DFT results

Within r2SCAN, from the optical spectrum, MnCo8 (space group I4/mmm) is found to have a free-carrier plasma energy of 6.28 eV.